Computed values

* an isolated pair of neutral Li and Re atoms, lowest electronic state found, spin-unrestricted: scalar-relativistic r2SCAN net number of unpaired spins (0.125 Å apart) 2, net number of unpaired spins (0.15 Å apart) 2, net number of unpaired spins (0.2 Å apart) 2, net number of unpaired spins (0.25 Å apart) 2, net number of unpaired spins (0.5 Å apart) 2, net number of unpaired spins (0.6 Å apart) 2
* an isolated pair of neutral La and W atoms, lowest electronic state found, spin-unrestricted: scalar-relativistic ωB97M-V (remark: unlike r2SCAN's) net number of unpaired spins (1.8 Å apart) 3, net number of unpaired spins (2 Å apart) 3
* phosphorus–iodine neutral-atom pair in isolation, different orbitals for different spins, lowest state found: scalar-relativistic PBE0 (remark: unlike r2SCAN's) net number of unpaired spins (0.35 Å apart) 0.00
* germanium–rhodium neutral-atom pair in isolation, different orbitals for different spins, lowest state found: scalar-relativistic r2SCAN net number of unpaired spins (0.7 Å apart) 1, net number of unpaired spins (0.8 Å apart) 1, net number of unpaired spins (0.9 Å apart) 3, net number of unpaired spins (1 Å apart) 3, net number of unpaired spins (1.1 Å apart) 1, net number of unpaired spins (1.2 Å apart) 1
* hafnium–osmium neutral-atom pair in isolation, different orbitals for different spins, lowest state found: scalar-relativistic r2SCAN net number of unpaired spins (0.45 Å apart) 0.00, net number of unpaired spins (0.5 Å apart) 2, net number of unpaired spins (0.6 Å apart) 2, net number of unpaired spins (0.7 Å apart) 2, net number of unpaired spins (0.8 Å apart) 2, net number of unpaired spins (1.6 Å apart) 0.00
* silicon–osmium neutral-atom pair in isolation, different orbitals for different spins, lowest state found: scalar-relativistic CCSD(T) (remark: unlike r2SCAN's) net number of unpaired spins (0.6 Å apart) 0.00
* an isolated pair of neutral Si and Br atoms, lowest electronic state found, spin-unrestricted: scalar-relativistic r2SCAN net number of unpaired spins (0.5 Å apart) 3, net number of unpaired spins (0.6 Å apart) 3, net number of unpaired spins (0.7 Å apart) 1, net number of unpaired spins (0.8 Å apart) 1, net number of unpaired spins (0.9 Å apart) 1, net number of unpaired spins (1 Å apart) 1
* lithium–sulfur neutral-atom pair in isolation, different orbitals for different spins, lowest state found: scalar-relativistic r2SCAN net number of unpaired spins (0.6 Å apart) 1, net number of unpaired spins (0.7 Å apart) 1, net number of unpaired spins (0.8 Å apart) 1, net number of unpaired spins (0.9 Å apart) 1, net number of unpaired spins (1 Å apart) 1, net number of unpaired spins (1.1 Å apart) 1
* an isolated pair of neutral Ge and Pb atoms, lowest electronic state found, spin-unrestricted: scalar-relativistic Hartree-Fock (remark: unlike r2SCAN's) net number of unpaired spins (0.4 Å apart) 2, net number of unpaired spins (0.45 Å apart) 2, net number of unpaired spins (0.8 Å apart) 2
* scandium–tellurium neutral-atom pair in isolation, different orbitals for different spins, lowest state found: scalar-relativistic r2SCAN net number of unpaired spins (1.3 Å apart) 3, net number of unpaired spins (1.5 Å apart) 3, net number of unpaired spins (1.6 Å apart) 1, net number of unpaired spins (1.8 Å apart) 1, net number of unpaired spins (2 Å apart) 1, net number of unpaired spins (2.2 Å apart) 1
* indium–mercury neutral-atom pair in isolation, different orbitals for different spins, lowest state found: scalar-relativistic r2SCAN net number of unpaired spins (1.6 Å apart) 1, net number of unpaired spins (1.8 Å apart) 1, net number of unpaired spins (2 Å apart) 1, net number of unpaired spins (2.2 Å apart) 1, net number of unpaired spins (2.4 Å apart) 1, net number of unpaired spins (2.6 Å apart) 1
* an isolated pair of neutral Ti and Lu atoms, lowest electronic state found, spin-unrestricted: scalar-relativistic r2SCAN net number of unpaired spins (1.3 Å apart) 3, net number of unpaired spins (1.4 Å apart) 3, net number of unpaired spins (1.5 Å apart) 1, net number of unpaired spins (1.6 Å apart) 1, net number of unpaired spins (1.8 Å apart) 5, net number of unpaired spins (2 Å apart) 5